Within the RPA on formation and cohesion (on r²SCAN's orbitals), YNiGa [#62] is found to have a RPA energy of formation ΔEf of -0.66 eV per atom and a RPA atomization energy per atom of 4.41 eV per atom.
Within BEEF-vdW, LaPdSb2 [#129] (compare: mixture) is found to have an E_f (BEEF-vdW) of -0.856 eV per atom, a BEEF-vdW ensemble standard deviation of the formation energy of 0.129 eV per atom, a spread in the energy relative to the mixture of competing phases of 39 meV per atom and a fraction of the ensemble in which it is lower in energy than the mixture of competing phases of 73 %.
Ba3GeCl2 [#12] was studied in r²SCAN+rVV10, where its enthalpy of formation equals -1.81 eV per atom.
Within DFT (r2SCAN), the PdAg6 (11-23) surface [#166] is found to have a work function Φ of 4.20 eV.
the CaSc2Cu9 (0001) surface [#166] was studied in the study of adsorption in HSE06 (starting from r²SCAN's structures), where its energy of adsorption of COOH from the Heyd–Scuseria–Ernzerhof (HSE06) functional equals -1.54 eV, its adsorption energy of COOH relative to that of HCOO at the HSE06 level equals 0.916 eV and its energy of adsorption of HCOO from the Heyd–Scuseria–Ernzerhof (HSE06) functional equals -2.46 eV.
Within DFT (r2SCAN), DyMg5Sb4 [#164] (remark: 4f moments left out) is found to have a magnetic moment of 0.00 μB per atom.
Within DFT (r2SCAN), UNiOs2 [#225] is found to have a maximum local magnetic moment of 1.01 μ_B, a μ0M of 0.00 T and an abs((N_↑ − N_↓)/(N_↑ + N_↓)) at EF of 0.00 %.
Within r²SCAN+rVV10, the PbSnTe2 (10-11) surface [#166] is found to have a specific surface energy of 0.40 J/m2.
Within r²SCAN+rVV10, a neutral V_Ag center in CsAg3Se2 [#12] is found to have a total magnetic moment change ΔM upon vacancy formation of 0.00 μ_B.
Within a hydrogen-like model (on r²SCAN+rVV10's band mass), a Sb_Si center in orthorhombic inverse perovskite Sr3SiO (remark: a hydrogen-like estimate) is found to have a donor level below the CBM (HSE06) of 0.00 eV and a depth of the deepest CTL from the closest band edge (HSE06 hybrid functional) of 0.00 eV.
Within hybrid DFT (HSE06), nickel metasilicate (NiSiO3) [#15] is found to have a calculated energy gap of 4.89 eV.
The (100) surface of HfSiO4 [I41/amd] was studied in DFT (r2SCAN), where its E_ads(H) on an anion equals 1.71 eV.